1. In2SnS4 in Pnma: r2SCAN+SOC r2SCAN band gap with spin-orbit coupling 0.99 eV